DFT results

[GGA-PBEsol] MgO3Sn2 in Pmn2_1, orthorhombic, biaxial ε∥ = +2%, (001) plane (remark: doubtful): index of refraction at 589 nm = 3.048